Simulation summary

formula & space group & system & theory & remark & result \\
\hline
chalcopyrite MgSiN$_{2}$ & - & +2.4% biaxial (001) strain at constant perpendicular cell length & PET-OMAD-S (machine-learned potential) & - & energy difference ΔE with respect to the unstrained lattice 14.38 meV/atom; average of the two in-plane principal stresses (tension taken as positive) 8.578 GPa \\
C$_{10}$H$_{10}$O$_{2}$S$_{2}$ & C2/c, #15 & biaxially strained by -1.5% in the (010) plane & rVV10 & - & energy difference ΔE with respect to the unstrained lattice 0.545 meV/atom; average of the two in-plane principal stresses (tension taken as positive) -0.596 GPa \\
Ni$_{6}$BBi$_{2}$ & Fm-3m, #225 & uniaxially strained by +1% along [110], zero transverse strain & PET-OMAD-S (machine-learned potential) & - & energy difference ΔE with respect to the unstrained lattice 0.599 meV/atom; longitudinal stress in uniaxial tension (+) or compression (−) 1.303 GPa \\
PtCe & Cmcm, #63 & +2.4% [100] uniaxial strain & PET-OMat-S (machine-learned potential) & - & energy difference ΔE with respect to the unstrained lattice 2.185 meV/atom; longitudinal stress in uniaxial tension (+) or compression (−) 1.195 GPa \\
SnPbMgTe$_{3}$ & P3m1, #156 & -1.5% [0001] uniaxial strain & PET-OMat-S (machine-learned potential) & - & energy difference ΔE with respect to the unstrained lattice 0.970 meV/atom; longitudinal stress in uniaxial tension (+) or compression (−) -0.645 GPa \\
ZnFeMnMo & F-43m, #216 & biaxially strained by -3% in the (001) plane & CHGNet 0.3.0 (machine-learned potential) & - & energy difference ΔE with respect to the unstrained lattice 3.819 meV/atom; average of the two in-plane principal stresses (tension taken as positive) -0.673 GPa \\
Ga$_{2}$LaAg$_{3}$O$_{6}$ & C2/m, #12 & -1% [100] uniaxial strain & r2SCAN & - & energy difference ΔE with respect to the unstrained lattice 0.649 meV/atom; longitudinal stress in uniaxial tension (+) or compression (−) -1.488 GPa \\
Ir3Ge7-type Mo$_{3}$Sb$_{7}$ & - & +2% [001] uniaxial strain & PET-OMat-S (machine-learned potential) & - & energy difference ΔE with respect to the unstrained lattice 3.437 meV/atom; longitudinal stress in uniaxial tension (+) or compression (−) 2.436 GPa \\
γ-MoC & P-6m2 & +5.4% shear strain between [0001] and [11-20] & PET-OMAD-S (machine-learned potential) & - & energy difference ΔE with respect to the unstrained lattice 19.88 meV/atom; shear component of the stress tensor 11.73 GPa \\
C15 Co$_{2}$Nb & Fd-3m, #227 & uniaxially strained by -3.6% along [111], zero transverse strain & PET-MAD-S 1.6 (machine-learned potential) & - & energy difference ΔE with respect to the unstrained lattice 20.83 meV/atom; longitudinal stress in uniaxial tension (+) or compression (−) -15.74 GPa \\
Cd7Se3Te4 & R3m & +2.4% shear strain between [1-100] and [0001] & PBEsol & - & energy difference ΔE with respect to the unstrained lattice 0.715 meV/atom; shear component of the stress tensor 0.303 GPa \\
Li2MgBr4 & Cmmm & +1.6% uniaxial strain along [010], other dimensions held & PBEsol & - & energy difference ΔE with respect to the unstrained lattice 0.595 meV/atom; longitudinal stress in uniaxial tension (+) or compression (−) 0.569 GPa \\
TiZrHf$_{2}$Se$_{8}$ & P2, #3 & biaxially strained by +0.8% in the (100) plane & r2SCAN+D3(BJ) & - & energy difference ΔE with respect to the unstrained lattice 1.265 meV/atom; average of the two in-plane principal stresses (tension taken as positive) 1.121 GPa \\
RhNiTi$_{4}$ & P4/mmm, #123 & biaxially strained by -2% in the (001) plane & PET-OMAD-S (machine-learned potential) & - & energy difference ΔE with respect to the unstrained lattice 6.783 meV/atom; average of the two in-plane principal stresses (tension taken as positive) -3.507 GPa \\
C$_{6}$H$_{18}$N$_{8}$O$_{6}$S$_{2}$ & P-1, #2 & biaxially strained by -2.4% in the (001) plane & rVV10 & - & energy difference ΔE with respect to the unstrained lattice 1.287 meV/atom; average of the two in-plane principal stresses (tension taken as positive) -0.986 GPa \\
Pt$_{2}$Co$_{3}$Fe$_{3}$ & Fmmm, #69 & biaxially strained by -2.25% in the (010) plane & PBEsol & doubtful & energy difference ΔE with respect to the unstrained lattice 11.85 meV/atom \\
Ga$_{3}$PAsSb & P3m1, #156 & -1% [0001] uniaxial strain & PET-MAD-S 1.6 (machine-learned potential) & - & energy difference ΔE with respect to the unstrained lattice 0.999 meV/atom; longitudinal stress in uniaxial tension (+) or compression (−) -1.288 GPa \\
ordered Si$_{0.5}$Ge$_{0.4}$Sn$_{0.1}$ & Imm2, #44 & uniaxially strained by +2.4% along [001], zero transverse strain & GFN1-xTB (tight binding) & - & energy difference ΔE with respect to the unstrained lattice 4.606 meV/atom; longitudinal stress in uniaxial tension (+) or compression (−) 2.559 GPa \\
Ga4Al2PSb5 & P3m1 & +2.25% uniaxial strain along [1-100], other dimensions held & vdW-DF2 & - & energy difference ΔE with respect to the unstrained lattice 3.462 meV/atom; longitudinal stress in uniaxial tension (+) or compression (−) 1.602 GPa \\
SnSr$_{2}$H$_{8}$ & C2/m, #12 & +2% biaxial (001) strain at constant perpendicular cell length & r2SCAN & - & energy difference ΔE with respect to the unstrained lattice 2.127 meV/atom; average of the two in-plane principal stresses (tension taken as positive) 1.354 GPa \\
L10 PtNi & - & biaxially strained by -1.2% in the (100) plane & PET-OMat-S (machine-learned potential) & - & energy difference ΔE with respect to the unstrained lattice 3.896 meV/atom; average of the two in-plane principal stresses (tension taken as positive) -3.906 GPa \\
FeSi$_{2}$ & Cmce, #64 & biaxially strained by +3% in the (100) plane & PET-MAD-S 1.6 (machine-learned potential) & - & energy difference ΔE with respect to the unstrained lattice 25.42 meV/atom; average of the two in-plane principal stresses (tension taken as positive) 10.96 GPa \\
Al$_{2}$W$_{3}$Mo$_{2}$Ta & C2, #5 & biaxially strained by -1% in the (001) plane & EAM (force field) & - & energy difference ΔE with respect to the unstrained lattice 5.021 meV/atom; average of the two in-plane principal stresses (tension taken as positive) -4.829 GPa \\
GaIn$_{5}$P$_{3}$Sb$_{3}$ & P3m1, #156 & uniaxially strained by +2.4% along [0001], zero transverse strain & SG4 & - & energy difference ΔE with respect to the unstrained lattice 5.126 meV/atom; longitudinal stress in uniaxial tension (+) or compression (−) 2.380 GPa \\
Ruddlesden–Popper Ru$_{2}$Sr$_{3}$O$_{7}$ & I4/mmm, #139 & biaxially strained by -0.8% in the (001) plane & PBEsol & doubtful & energy difference ΔE with respect to the unstrained lattice -0.687 meV/atom; average of the two in-plane principal stresses (tension taken as positive) 1.093 GPa \\
Rb2K2ZnP2 & R-3m & +2.4% uniaxial strain along [1-100] & PBEsol & - & energy difference ΔE with respect to the unstrained lattice 1.407 meV/atom; longitudinal stress in uniaxial tension (+) or compression (−) 0.555 GPa \\
ordered Ni$_{3}$Si$_{0.5}$Ge$_{0.5}$ & P4/mmm, #123 & -1% [100] uniaxial strain & PBEsol & - & energy difference ΔE with respect to the unstrained lattice 0.855 meV/atom; longitudinal stress in uniaxial tension (+) or compression (−) -2.322 GPa \\
Cu$_{4}$SrBa$_{3}$O$_{8}$ & Cm, #8 & biaxially strained by +1% in the (010) plane & r2SCAN & doubtful & energy difference ΔE with respect to the unstrained lattice 1.481 meV/atom \\
SbInF$_{6}$ & R-3, #148 & biaxially strained by -0.75% in the (0001) plane & r2SCAN & - & energy difference ΔE with respect to the unstrained lattice 0.425 meV/atom; average of the two in-plane principal stresses (tension taken as positive) -0.083 GPa \\
C$_{4}$N$_{5}$Se$_{3}$ & P-1, #2 & biaxially strained by -1% in the (001) plane & rVV10 & - & energy difference ΔE with respect to the unstrained lattice 0.521 meV/atom; average of the two in-plane principal stresses (tension taken as positive) -0.638 GPa \\
ordered W$_{0.6}$Mo$_{0.4}$ & Fmmm, #69 & +1.5% [001] uniaxial strain & MS2 & doubtful & energy difference ΔE with respect to the unstrained lattice 3.853 meV/atom \\
TlHgCsCl$_{6}$ & P312, #149 & +1% [11-20] uniaxial strain & r2SCAN & - & energy difference ΔE with respect to the unstrained lattice 0.079 meV/atom; longitudinal stress in uniaxial tension (+) or compression (−) 0.083 GPa \\